Computed values

compound  space group  case  functional  ⟨d$_{NN}$⟩ [Å]  geometric slab thickness excluding atomic radii [Å]  shortest interatomic distance [Å]
YGeS  P4/nmm  (101) surface, 13.7 Å film  DFT (r2SCAN)  2.650  13.35  2.496